Calculated properties

Formula, Case, Method, Remark, Result
OH⁻ + N(CH3)4⁺ cleavage of GeH3-H at its Ge-H bond in water, associative route in 1 M pre-associated etchant with 3 extra explicit solvent waters, ωB97M-V/SMD//B3LYP-D4, "this method missed its lab check; rough, as its top isn't a saddle; ωB97M-V's barriers for Ge and SiGe are far above those from measured etch rates", gas-phase electronic part of the Gibbs energy barrier at 25 °C 31.1 kJ/mol; continuum solvation part of the Gibbs energy barrier at 25 °C 43.3 kJ/mol; zero-point part of the Gibbs energy barrier at 25 °C -1.8 kJ/mol; thermal enthalpy part of the Gibbs energy barrier at 25 °C 0.9 kJ/mol; entropic (-TΔS) part of the Gibbs energy barrier at 25 °C 38.9 kJ/mol
acid hydrolysis of the Zn–Se bond in the ZnSe cluster model Zn(OH)(H2O)2-SeH by aqueous H3O⁺, "3 more waters included explicitly, 1 mol dm⁻³ etchant, proceeds by hydrolysis", ωB97M-V/SMD//B3LYP-D4, "this method missed its lab check; the metal has fewer neighbors than in many solids, so may react far more easily than its film; the metal may hold too few waters; ωB97M-V's barriers on metals are below measured ones", gas-phase electronic part of the Gibbs energy barrier at 25 °C 83.7 kJ/mol; continuum solvation part of the Gibbs energy barrier at 25 °C -36.5 kJ/mol; zero-point part of the Gibbs energy barrier at 25 °C -2.9 kJ/mol; thermal enthalpy part of the Gibbs energy barrier at 25 °C -0.4 kJ/mol; entropic (-TΔS) part of the Gibbs energy barrier at 25 °C 2.4 kJ/mol
"TaO(OH)2–OTaO(OH)2 + H2O (aqueous Ta–O cleavage, Ta2O5 cluster model)", "hydrolysis pathway, in pure water, 3 extra water molecules treated explicitly", ωB97M-V/SMD//B3LYP-D4, "this method missed its lab check; the metal has fewer neighbors than in many solids, so may react far more easily than its film; the metal may hold too few waters; ωB97M-V's barriers on metals are below measured ones; forms with a further bridge, which can be much lower, were left out", gas-phase electronic part of the Gibbs energy barrier at 25 °C 98.4 kJ/mol; continuum solvation part of the Gibbs energy barrier at 25 °C -41.0 kJ/mol; zero-point part of the Gibbs energy barrier at 25 °C -2.6 kJ/mol; thermal enthalpy part of the Gibbs energy barrier at 25 °C -2.5 kJ/mol; entropic (-TΔS) part of the Gibbs energy barrier at 25 °C 3.7 kJ/mol
the aqueous cleavage of the Sn-O bond of Sn(OH)3-OSn(OH)3 (a cluster model of SnO2) by H3PO4, "1 further explicit water, etchant at 1 mol/L, a path on which the metal first binds the new group", ωB97M-V/SMD//B3LYP-D4, "this method missed its lab check; rough, as its top isn't a saddle; the metal has fewer neighbors than in many solids, so may react far more easily than its film; the metal may hold too few waters; ωB97M-V's barriers on metals are below measured ones; forms with a further bridge, which can be much lower, were left out", gas-phase electronic part of the Gibbs energy barrier at 25 °C 62.1 kJ/mol; continuum solvation part of the Gibbs energy barrier at 25 °C -12.8 kJ/mol; zero-point part of the Gibbs energy barrier at 25 °C 0.2 kJ/mol; thermal enthalpy part of the Gibbs energy barrier at 25 °C 0.0 kJ/mol; entropic (-TΔS) part of the Gibbs energy barrier at 25 °C -1.0 kJ/mol
"the aqueous cleavage of the Sn-O bond of Sn(OH)3-OZn(OH)(H2O)2 (a cluster model of an oxide of In, Ga, Zn or Sn, such as IGZO or ITO) by acid hydrolysis with H3O⁺", "3 further explicit waters, etchant at 1 mol/L, hydrolysis", ωB97M-V/SMD//B3LYP-D4, "this method missed its lab check; the metal has fewer neighbors than in many solids, so may react far more easily than its film; the metal may hold too few waters; ωB97M-V's barriers on metals are below measured ones; forms with a further bridge, which can be much lower, were left out", gas-phase electronic part of the Gibbs energy barrier at 25 °C 71.7 kJ/mol; continuum solvation part of the Gibbs energy barrier at 25 °C -15.6 kJ/mol; zero-point part of the Gibbs energy barrier at 25 °C -7.3 kJ/mol; thermal enthalpy part of the Gibbs energy barrier at 25 °C -4.3 kJ/mol; entropic (-TΔS) part of the Gibbs energy barrier at 25 °C 8.9 kJ/mol
oxidation of the Si-Si bond in the silicon cluster model SiH2(SiH3)-SiH3 by aqueous H2O2/HCl, "extra explicit H2O: 3, etchant: 1 M and preassociated, oxidation: single-step", ωB97M-V/SMD//B3LYP-D4, this method missed its lab check, gas-phase electronic part of the Gibbs energy barrier at 25 °C 131.9 kJ/mol; continuum solvation part of the Gibbs energy barrier at 25 °C -48.5 kJ/mol; zero-point part of the Gibbs energy barrier at 25 °C -0.3 kJ/mol; thermal enthalpy part of the Gibbs energy barrier at 25 °C -0.1 kJ/mol
"cleavage of the Sn-O bond of a Sn(OH)3-OZn(OH)(H2O)2 model cluster (oxide of In, Ga, Zn or Sn, e.g. IGZO, ITO) by H3PO4 in water", "with 3 extra explicit water molecules and 1 M etchant, route where the new group first attaches to the metal", ωB97M-V/SMD//B3LYP-D4, "this method missed its lab check; the metal has fewer neighbors than in many solids, so may react far more easily than its film; the metal may hold too few waters; ωB97M-V's barriers on metals are below measured ones; forms with a further bridge, which can be much lower, were left out", gas-phase electronic part of the Gibbs energy barrier at 25 °C 59.5 kJ/mol; continuum solvation part of the Gibbs energy barrier at 25 °C -16.3 kJ/mol; zero-point part of the Gibbs energy barrier at 25 °C -0.2 kJ/mol; thermal enthalpy part of the Gibbs energy barrier at 25 °C 0.9 kJ/mol; entropic (-TΔS) part of the Gibbs energy barrier at 25 °C -1.8 kJ/mol
"aqueous oxidation of the Ge-Si bond of Ge(OH)2-Si on an edge of a ten-atom cage cut from silicon and capped with H, as on a (100) face, with Si elsewhere (a cluster model of SiGe) by HO2⁻", "1 M etchant, +3 explicit H2O, multi-step oxidation", ωB97M-V/SMD//B3LYP-D4, this method missed its lab check; ωB97M-V's barriers for Ge and SiGe are far above those from measured etch rates, gas-phase electronic part of the Gibbs energy barrier at 25 °C 0.0 kJ/mol; continuum solvation part of the Gibbs energy barrier at 25 °C 26.2 kJ/mol; zero-point part of the Gibbs energy barrier at 25 °C 0.7 kJ/mol; thermal enthalpy part of the Gibbs energy barrier at 25 °C -4.9 kJ/mol; entropic (-TΔS) part of the Gibbs energy barrier at 25 °C 10.3 kJ/mol
Sn-O bond breaking by HF2⁻(aq) in SnO modeled as a Sn(OH)-OSnOH cluster, "with 3 extra explicit water molecules and 1 M etchant, route where the new group first attaches to the metal", ωB97M-V/SMD//B3LYP-D4, "this method missed its lab check; rough, as its top isn't a saddle; the metal has fewer neighbors than in many solids, so may react far more easily than its film; the metal may hold too few waters; ωB97M-V's barriers on metals are below measured ones; forms with a further bridge, which can be much lower, were left out", gas-phase electronic part of the Gibbs energy barrier at 25 °C 80.0 kJ/mol; continuum solvation part of the Gibbs energy barrier at 25 °C -35.6 kJ/mol; zero-point part of the Gibbs energy barrier at 25 °C -10.3 kJ/mol; thermal enthalpy part of the Gibbs energy barrier at 25 °C 1.9 kJ/mol; entropic (-TΔS) part of the Gibbs energy barrier at 25 °C -6.6 kJ/mol
F⁻-induced Si–O bond scission of SiH3-OH in water, "3 extra explicit H2O, [etchant] = 1 M, associative pathway", ωB97M-V/SMD//B3LYP-D4, "this method missed its lab check; rough, as its top isn't a saddle", gas-phase electronic part of the Gibbs energy barrier at 25 °C 19.4 kJ/mol; continuum solvation part of the Gibbs energy barrier at 25 °C 18.3 kJ/mol; zero-point part of the Gibbs energy barrier at 25 °C 2.5 kJ/mol; thermal enthalpy part of the Gibbs energy barrier at 25 °C 1.5 kJ/mol; entropic (-TΔS) part of the Gibbs energy barrier at 25 °C 40.9 kJ/mol
Si-N bond breaking by HF2⁻(aq) in SiCN modeled as a SiF3-N(CH3)2 cluster, "3 extra explicit H2O, [etchant] = 1 M, associative pathway", ωB97M-V/SMD//B3LYP-D4, this method missed its lab check; ωB97M-V's Si-N barriers are far below those from measured etch rates, gas-phase electronic part of the Gibbs energy barrier at 25 °C -1.2 kJ/mol; continuum solvation part of the Gibbs energy barrier at 25 °C 71.8 kJ/mol; zero-point part of the Gibbs energy barrier at 25 °C -8.0 kJ/mol; thermal enthalpy part of the Gibbs energy barrier at 25 °C 1.9 kJ/mol; entropic (-TΔS) part of the Gibbs energy barrier at 25 °C -6.2 kJ/mol
Si–Ge bond oxidation in SiH(GeH3)(OH)-GeH3 (SiGe cluster model) by aqueous H2SO5, "nonconcerted oxidation, 3 additional explicit H₂O, 1 M preformed etchant complex", ωB97M-V/SMD//B3LYP-D4, "this method missed its lab check; probably too high, as this functional overestimates saddles with a long O-O bond; ωB97M-V's barriers for Ge and SiGe are far above those from measured etch rates", gas-phase electronic part of the Gibbs energy barrier at 25 °C 62.7 kJ/mol; continuum solvation part of the Gibbs energy barrier at 25 °C -18.7 kJ/mol; zero-point part of the Gibbs energy barrier at 25 °C -1.7 kJ/mol; thermal enthalpy part of the Gibbs energy barrier at 25 °C 2.9 kJ/mol; entropic (-TΔS) part of the Gibbs energy barrier at 25 °C 47.9 kJ/mol